According to LC-ωPBE-D3(BJ)/SMD//B3LYP-D4 with no outer waters and a literature proton hydration energy, the aqueous half-reaction [MoO(OH)2(H2O)3]⁺ + e⁻ ⇌ [Mo(OH)4(H2O)2] (remark: the same calculation in ωB97M-V/SMD missed its lab check; the method's mean absolute error on like measurements is 0.44 V) has a standard reduction potential vs. SHE of -0.30 V.
According to LC-ωPBE-D3(BJ)/SMD//B3LYP-D4 with no outer waters and a literature proton hydration energy, the aqueous half-reaction [RuF2(OH)3(H2O)]⁻ + e⁻ ⇌ [RuF2(OH)3(H2O)]²⁻ (remark: the same calculation in ωB97M-V/SMD missed its lab check; the method's mean absolute error on like measurements is 0.44 V) has a standard reduction potential vs. SHE of -0.40 V.
According to PBE0-D3(BJ)/SMD//B3LYP-D4 with 12 explicit outer waters, the aqueous half-reaction [Cu(C2H3N3)(H2O)5]²⁺ + e⁻ ⇌ [Cu(C2H3N3)(H2O)2]⁺ + 3 H2O (ligand, in any protonation state: 1,2,3-triazole) (remark: the method's mean absolute error on like measurements is 0.19 V) has a standard reduction potential vs. SHE of 0.52 V.
At the LC-ωPBE-D3(BJ)/SMD//B3LYP-D4 with no outer waters and a literature proton hydration energy level, the aqueous half-reaction [CrCl2(H2O)4]⁺ + e⁻ ⇌ [CrCl2(H2O)3] + H2O (remark: the same calculation in ωB97M-V/SMD missed its lab check; the method's mean absolute error on like measurements is 0.44 V) shows a standard reduction potential vs. SHE of 0.12 V.
According to r²SCAN-D4/SMD//B3LYP-D4 with 12 explicit outer waters, the aqueous half-reaction [Ru(OH)4(H2O)2] + H⁺ + e⁻ ⇌ [Ru(OH)3(H2O)3] (remark: the method's mean absolute error on like measurements is 0.30 V) has a standard reduction potential vs. SHE of 0.10 V.
According to LC-ωPBE-D3(BJ)/SMD//B3LYP-D4 with no outer waters, the aqueous half-reaction [MoOF3(OH)(H2O)]⁻ + H⁺ + e⁻ ⇌ [MoF3(OH)2(H2O)]⁻ (remark: the same calculation in ωB97M-V/SMD missed its lab check; the method's mean absolute error on like measurements is 0.44 V) has a standard reduction potential vs. SHE of -0.29 V.
According to ωB97M-V/C-PCM//B3LYP-D4 with no outer waters, the aqueous ([Pd(OH)5(H2O)]⁻ + 2 H⁺)/([Pd(OH)3(H2O)]⁻ + 2 H2O) half-cell (n = 2) (remark: the same calculation in ωB97M-V/SMD missed its lab check) has a standard reduction potential vs. SHE of 1.49 V.
According to ωB97M-V/SMD//B3LYP-D4 with 12 explicit outer waters, the aqueous half-reaction [MoO2F3(OH)]²⁻ + H⁺ + e⁻ ⇌ [MoOF3(OH)2]²⁻ (remark: the method's mean absolute error on like measurements is 0.19 V) has a standard reduction potential vs. SHE of 0.34 V.